{"compound": "amorphous In-Ga-O with In:Ga = 1:5", "system": "O atom (bonded to 1 In and 2 Ga; 3.95 Å from the defect) at an O vacancy (charge +2; the missing O was bonded to 1 In and 2 Ga; nearest metals Ga at 2.4 Å, Ga at 2.6 Å, In at 2.6 Å, In at 3.0 Å and Ga at 3.1 Å)", "method": "LAK on r²SCAN geometries", "remark": "such values missed their lab check; a learned potential made the glass; includes a lasting rearrangement of the glass", "¹⁷O quadrupolar coupling constant C_Q [MHz]": 1.65}
{"compound": "gas-phase dissociative electron attachment e⁻ + SnMe2(NMe2) → SnMe2⁻ + NMe2", "method": "CCSD(T)//ωB97X-D3(BJ)", "remark": "not checked against measurements", "minimum energy thermochemically required for the reaction at 0 K [eV]": 0.86}
{"compound": "orthorhombic Sb2Se3", "space_group": "Pnma, #62", "system": "substitutional sulfur on the selenium site, on the 4c site with 3 Sb neighbours at a mean 2.76 Å, with the pure elements as reservoirs", "method": "rev-vdW-DF2 with HSE06 band edges", "remark": "not checked against measurements", "formation energy with the Fermi level at midgap [eV]": -0.04, "equilibrium charge state for a mid-gap Fermi level [e]": 0.00}
{"compound": "(2×1)-reconstructed Ge(100) carrying one F on every dimer atom", "system": "etch step (*Ge)GeF3 + Br(g) → *Ge• + GeBrF3(g) (Br• breaking the last Ge-Ge back bond; once the site has reacted with 2 F2), 1.28 nm² cell", "method": "r²SCAN+rVV10", "remark": "not checked against measurements; other bonds change too", "desorption energy of the gaseous reaction product [eV]": 0.75}
{"compound": "one Sc atom on free-standing monolayer 1H-MoSe2 with two Se vacancies, one in each face and as close as they can be", "method": "HSE06+rVV10 on r²SCAN+rVV10 geometries", "remark": "the same calculation in r2SCAN+rVV10 missed its lab check", "E_ads at the most favorable site, referenced to the isolated atom, positive for binding [eV]": 4.64, "ETS − E_free atom for penetration through the sheet [eV]": -3.00, "energy relative to an adatom on the pristine sheet at its deepest site [eV]": -3.03, "transition-state energy for passing through the sheet, relative to an adatom on the pristine sheet [eV]": -1.39}
{"compound": "the reaction SiH2Cl2* → SiH2Cl* + Cl* on Si-terminated IrSi(011) (axes b < a < c) precovered with 5.1 F per nm²", "system": "1.57 nm² cell", "method": "optB88-vdW//rev-vdW-DF2", "remark": "not checked against measurements; it may split as it lands", "reaction energy E_rxn, non-interacting separate adsorbates [eV]": -0.30}
{"compound": "amorphous In-Zn-O with In:Zn = 1:5", "system": "Zn atom (bonded to 4 O; to 5 O without the defect; 2.57 Å from the defect) at an O vacancy (charge +2; the missing O was bonded to 4 Zn; nearest metals Zn at 2.2 Å, Zn at 2.2 Å, Zn at 2.3 Å, Zn at 2.6 Å and In at 2.9 Å)", "method": "DFT (r2SCAN)", "remark": "not checked against measurements; a learned potential made the glass; without the cell's charged background, about 0.2 eV higher per unit of positive charge; with the core hole its sign may differ", "Zn 1s binding energy shift without final-state effects, relative to the Zn average in the defect-free film [eV]": 0.14, "initial-state Zn 1s core-level shift (CLS) from the same atom's binding energy in the pristine structure [eV]": 0.13}
{"compound": "B4 ZnO", "system": "substitutional technetium on the zinc site, charge +3, spin 1, about C3v symmetry, nucleus: O with 3 Zn at 1.97 Å and 1 Tc at 2.11 Å, 2.11 Å from the atom with the most spin", "method": "hybrid DFT (HSE06)", "¹⁷O principal hyperfine coupling constant (smallest in magnitude) [MHz]": 1.91, "oxygen-17 hyperfine interaction tensor eigenvalue with the middle absolute value [MHz]": 1.91, "¹⁷O HFC principal value Aii (greatest in magnitude) [MHz]": 5.56, "core-polarisation term of the isotropic ¹⁷O HFCC [MHz]": -0.28}
{"compound": "GeSi3", "space_group": "P-4m2, #115", "system": "substitutional tungsten on the germanium site, an ordered alloy", "method": "DD-RSH-CAM", "remark": "this method missed its lab check", "single stable charge state of the dopant [e]": 0.00}
{"compound": "am-Ga2O3", "system": "Ga atom (bonded to 5 O at 1.82 to 2.20 Å), defect-free, quenched sample 8", "method": "LAK on r²SCAN geometries", "remark": "such values missed their lab check; a learned potential made the glass", "⁷¹Ga quadrupole coupling C_Q (eQV_zz/h) [MHz]": -26.4}
{"compound": "aqueous conversion of [Ga(C6H19N4)(OH)(H2O)2]³⁺ (octahedral, singlet, ligand bound by 3 amine N, protonated at amine N) to [Ga(C6H19N4)(OH)(H2O)]³⁺ (trigonal bipyramidal, singlet, ligand bound by 3 amine N, protonated at amine N)", "system": "balanced by liquid water; ligand, in any protonation state: triethylenetetramine", "method": "r²SCAN-D4/SMD//B3LYP-D4 with no outer waters", "remark": "not checked against measurements", "standard Gibbs free energy change at 25 °C [kJ mol⁻¹]": 17.3}
{"compound": "a 5-atom Mg cluster on bare tetragonal W2N(001), of the β-Mo2N type", "system": "lowest heaped or upright form", "method": "DFT (PBEsol)", "remark": "the surface is metastable, as it has a lower form", "r_min(Mg-Mg) within the cluster [Å]": 3.08, "d_min to surface N [Å]": 2.16, "Bader net charge on the supported cluster (positive = electron-deficient) [e]": 4.05, "μ_spin(cluster), Hirshfeld [μ_B]": 0.0, "cluster–support adhesion energy, E_adh (gas-phase cluster fixed in the adsorbed geometry as reference, positive for binding) [eV]": 8.69}
{"compound": "amorphous In-Ga-O with In:Ga = 2:1", "system": "In atom (bonded to 4 O; to 5 O without the defect; 2.53 Å from the defect) at an O vacancy holding one H (charge +1; as H on metal; the missing O was bonded to 4 In; nearest metals In at 2.2 Å, In at 2.2 Å, In at 2.5 Å, In at 2.6 Å and Ga at 3.6 Å)", "method": "HSE06 on r²SCAN geometries", "remark": "such values missed their lab check, which had only other elements; a learned potential made the glass; the sign means little, as η is near 1", "indium-115 quadrupolar coupling C_Q [MHz]": 277}
{"compound": "amorphous Ga-Zn-O with Ga:Zn = 5:1", "system": "O atom (bonded to 2 Ga and 1 Zn at 1.86 to 1.89 Å), defect-free, quenched sample 5", "method": "LAK on r²SCAN geometries", "remark": "such values missed their lab check; a learned potential made the glass", "¹⁷O quadrupolar coupling constant C_Q [MHz]": 4.92}
{"compound": "the gas-phase dissociative electron attachment e⁻ + P(SiMe3)Cl2 → PCl2 + SiMe3⁻", "method": "ωB97M-V//ωB97X-D3(BJ)", "remark": "not checked against measurements", "minimum energy thermochemically required for the reaction at 0 K [eV]": 2.06}
{"compound": "amorphous In-Ga-O with In:Ga = 3:1", "system": "In atom (with a share of the trapped electrons; neighbours O at 2.06, 2.09, 2.11 and 2.25 Å; nearest metal In at 2.85 Å; 6.52 Å from the defect) at interstitial H (charge -1; as a hydroxyl; nearest metals In at 2.5 Å, In at 2.5 Å, In at 2.6 Å, In at 2.8 Å and In at 3.2 Å)", "method": "HSE06 ΔSCF on r²SCAN geometries", "remark": "not checked against measurements; a learned potential made the glass; metals trap two of the electrons, and in HSE06 such forms are almost never as stable as charge +1; includes a lasting rearrangement of the glass; without the cell's charged background, about 0.2 eV higher per unit of positive charge", "In 3d XPS binding energy shift vs. the mean over In atoms in the defect-free film [eV]": -0.43}